Simulation summary

Task: estimate the PET-OMat-S (machine-learned potential) result for a Ni-for-Au substitution (NiAu) (8-fold site) in monoclinic Sr$_3$Au$_9$Ag$_2$ (C2/m) (1 in 18).
Answer: substitution energy E$_{sub}$ 0.67 eV

Q: What does GGA-PBEsol give for a Ti-for-Nb substitution (TiNb) in tetragonal ordered Ta$_{2.5}$Nb$_{0.5}$Rh (P$\bar{4}$m2) (1 in 4)?
A: The substitution energy E$_{sub}$ is -0.36 eV.

Task: estimate the PET-OMat-S (machine-learned potential) result for Cd substituting for Ag in Ca4AuAg2 (R-3m) (1 in 8).
Answer: substitution energy E$_{sub}$ 0.12 eV

Task: estimate the SevenNet-0 (machine-learned potential) result for an Al-for-Ge substitution (AlGe) (site 1 of 11) in monoclinic SnGe$_{11}$ (Pm) (1 in 44).
Answer: substitution energy E$_{sub}$ -0.01 eV

Task: estimate the r²SCAN+D3(BJ) result for Y substituting for Hf (next to 2 S, 2 Se and 2 Te) in Hf2S2SeTe (Pm) (1 in 8).
Answer: substitution energy E$_{sub}$ -0.42 eV

Q: What does MACE-MPA-0+D3(BJ) (machine-learned potential) give for an O-for-N substitution (ON) (next to 4 Ga) in orthorhombic ordered Ga$_{0.8}$Al$_{0.2}$N (Imm2) (1 in 25)?
A: The substitution energy E$_{sub}$ is -2.05 eV.

Task: estimate the HSE result for an As-for-S substitution (AsS) in monoclinic Cd$_3$SSe$_2$ (Cc) (1 in 6).
Answer: substitution energy E$_{sub}$ 2.46 eV

Task: estimate the DFT-LDA result for a Tl-for-Sn substitution (TlSn) (site 2 of 3) in monoclinic ordered Sn$_{0.5}$Ge$_{0.5}$Te (C2) (1 in 9) (remark: doubtful).
Answer: substitution energy E$_{sub}$ -0.18 eV

Q: What does GGA-PBEsol give for a Cd-for-Mg substitution (CdMg) in cubic magnesium peroxide (Pa$\bar{3}$) (1 in 16)?
A: The substitution energy E$_{sub}$ is 3.88 eV.

Q: What does r²SCAN give for a Sb-for-Ca substitution (SbCa) in calcium oxide (1 in 16)?
A: The substitution energy E$_{sub}$ is 7.56 eV.

Task: estimate the PET-OMat-S (machine-learned potential) result for a Se-for-Bi substitution (SeBi) in rhombohedral Rb$_2$KAu$_3$Bi$_2$ (R$\bar{3}$m) (1 in 8).
Answer: substitution energy E$_{sub}$ -0.85 eV

Q: What does GGA-PBEsol give for a Cd-for-Ga substitution (CdGa) in orthorhombic Zn$_2$GaNO$_2$ (Cmc2$_1$) (1 in 6)?
A: The substitution energy E$_{sub}$ is 3.87 eV.

Q: What does HSE give for Br substituting for I in Cd2P3I (C2/c) (1 in 6) (remark: doubtful: it includes the strain energy of another functional's geometry)?
A: The substitution energy E$_{sub}$ is -0.46 eV.

Q: What does GGA-PBEsol give for a vanadium-for-Ti substitution in Ti$_2$GaC MAX phase (P6$_3$/mmc) (1 in 16)?
A: The substitution energy E$_{sub}$ is 0.38 eV.

Q: What does MACE-MPA-0 (machine-learned potential) give for a Mn-for-Au substitution (MnAu) in orthorhombic BaLaAuTe$_3$ (Cmcm) (1 in 6)?
A: The substitution energy E$_{sub}$ is 0.29 eV.

Q: What does SevenNet-l3i5 (machine-learned potential) give for an In-for-Al substitution (InAl) in trigonal Sc$_2$Pd$_3$Al (P$\bar{3}$m1) (1 in 8)?
A: The substitution energy E$_{sub}$ is 0.08 eV.